Simulation summary

1. gas-phase oxidative addition IrCp(CO) + SiH2Cl2 → Ir(SiH2Cl)CpCl(CO): ωB97X-D3(BJ) Si–Cl distance in the product (broken bond) 2.94 Å, Mayer's bond order for the ruptured silicon-chlorine bond in the reaction product 0.12, interatomic distance R(Ir-Si) of the newly created bond in the product 2.33 Å, Mayer bond order between the newly bonded Ir and Si atoms in the product 0.86, interatomic distance R(Ir-Cl) of the newly created bond in the product 2.35 Å, Mayer bond order between the newly bonded Ir and Cl atoms in the product 0.76